DFT results

Crystal  Symmetry  System  Theory  Relative coherence contribution to the lattice thermal conductivity at 300 K (BTE, r2SCAN, one element's mass changed) [%]  Relative weight of four-phonon processes in the scattering of heat-conducting phonons at 300 K after changing the mass of one atomic species (r2SCAN Boltzmann transport) [%]  Phonon MFP at 50% κ_L accumulation at 300 K from the r2SCAN BTE with the atomic mass of one element modified [nm]  r2SCAN phonon thermal conductivity in the a direction at 300 K from Boltzmann transport theory with one element's mass artificially altered [W/m·K]  r2SCAN lattice thermal conductivity κ_lat in the b direction at 300 K from the Boltzmann transport equation with one element's mass altered [W/m·K]  r²SCAN Boltzmann transport lattice thermal conductivity κ_lat along c at 300 K with an artificial mass for one element [W/m·K]
NaAlO2  Pna21  temperature: 300, mass of: Na, mass: 6.9  Boltzmann equation in r2SCAN, with Na's mass set to 6.9  4.00  7.0  46.2  11.59  14.70  13.09
Ag2BeSnSe4  I-4  temperature: 300, mass of: Ag, mass: 27.0  Boltzmann equation in r2SCAN, with Ag's mass set to 27  8.44  27.4  17.2  1.57  1.57  1.47
LaVN3  C2/m  temperature: 300, grain: 20, mass of: V, mass: 180.9  Boltzmann equation in r2SCAN, with V's mass set to 180.9  24.32  9.1  3.8  1.73  2.03  1.51
NaInSi2O6 clinopyroxene  -  temperature: 300, mass of: Na, mass: 6.9  Boltzmann equation in r2SCAN, with Na's mass set to 6.9  7.49  10.4  35.0  5.63  5.06  8.66